First-principles data

[r2SCAN meta-GGA] YScF6 in P21/m: calculated least direct gap = 6.23 eV
[HSE06 hybrid DFT] cubic TlCuF6 in Fm-3m: calculated least direct gap = 2.74 eV
[HSE06 hybrid DFT] wurtzite-derived Zn2PN3: calculated least direct gap = 4.97 eV
[r2SCAN meta-GGA] monoclinic Ag2ZnRuO4 in C2/m: calculated least direct gap = 0.41 eV
[HSE06 hybrid DFT] orthorhombic Li2GeIrO6 in Pnn2: calculated least direct gap = 1.96 eV, density = 6.35 g/cm³, energy above competing phases = 102 meV/atom
[HSE06 hybrid DFT] rhombohedral K3CS3Cl in R-3c: calculated least direct gap = 2.84 eV
[HSE06 hybrid DFT] rhombohedral Mg3SbP in R3c: calculated least direct gap = 0.87 eV
[HSE06 hybrid DFT] o-trizirconium tetranitride: calculated least direct gap = 1.98 eV [measured: Zr3N4 (cubic Th3P4 type, I-43d): band gap 1.6 eV (direct; spectroscopy combined with theory, soft X-ray spectroscopy)]
[HSE06 hybrid DFT] rhombohedral calcium nitride fluoride in R-3m: calculated least direct gap = 3.10 eV
[r2SCAN+U] LiMnF4 in C2/m: calculated least direct gap = 2.23 eV
[HSE06 hybrid DFT] cubic Cs2Sn2Se3 in P213: calculated least direct gap = 2.30 eV, calculated band gap with spin-orbit coupling = 2.13 eV
[HSE06 hybrid DFT] CaTcSiO5 in C2/c: calculated least direct gap = 3.07 eV